Computed values

We ran optB86b-vdW on Sb4SiTe7 (P-3m1, no. 164) and found that its density is 6.26 g/cm³ and its energy above competing phases is 40 meV/atom.
We ran HSE06 on RbC4N5 (P2_1/c, no. 14) and found that its calculated band gap is 4.99 eV.